gas-phase reaction SeCl(OEt) → SeCl + OEt; a collision-limit estimate on r2SCAN-D4//PBE0-D3(BJ) (remark: not checked against measurements); log10 of the upper-bound first-order rate constant (s⁻¹) in the high-pressure limit at 200 °C: -5.2; log10 of the upper-bound first-order rate constant (s⁻¹) in the high-pressure limit at 300 °C: -1.1; log10 of the upper-bound first-order rate constant (s⁻¹) in the high-pressure limit at 400 °C: 1.9
amorphous InGaZnO4 (cooled at 3 K/ps), Ga atom (bonded to 4 O; to 5 O without the defect; 2.44 Å from the defect) at interstitial H (charge -1; as a hydroxyl; nearest metals Ga at 2.4 Å, Ga at 2.4 Å, Zn at 2.5 Å, In at 3.1 Å and In at 3.2 Å); r2SCAN (remark: not checked against measurements; a learned potential made the glass; metals trap two of the electrons, and in HSE06 such forms are almost never as stable as charge +1; includes a lasting rearrangement of the glass; without the cell's charged background, about 0.2 eV higher per unit of positive charge; with the core hole its sign may differ); initial-state ΔBE(Ga 1s) vs. the Ga mean in the defect-free film: 0.38 eV; initial-state gallium 1s core-electron binding energy minus that of the same atom without the defect: 0.15 eV